Calculated properties

| Formula | Symmetry | Theory | Result |
|---|---|---|---|
| Nb3V2Mo3 | Immm | DFT (r2SCAN) | worst-axis resistivity scaling figure of merit ρ_0 × λ 14.6 ×10⁻¹⁶ Ω m² |
| La4FeRu3As4O4 | P-42m | DFT (r2SCAN) | electric field gradient (EFG) V_zz at arsenic nuclei -4.56 ×10²¹ V/m²; As-site field-gradient asymmetry parameter 0.02; absolute value of eQV_zz/h at the arsenic nucleus 34.3 MHz; frequency of the uppermost As NQR line 17.1 MHz |
| Y3Pd4Ga2 | C2/m | DFT (r2SCAN) | average Bader volume per Y atom 15.6 Å3; average Bader volume per Pd atom 24.3 Å3; average Bader volume per Ga atom 17.8 Å3 |
| FeC4O4Br2 | C2 | r2SCAN+U+rVV10 | number of 4p electrons per bromine atom in filled states 5.4; Br 4p-band center vs. VBM (occupied states) -0.95 eV |